According to N12-SX, CsRbZnFeH₆ (P3m1) has a calculated E_gap of 3.9 eV.
At the HSE12s level, Cd₂SnGeS₆ (R3) shows a calculated E_gap of 1.3 eV.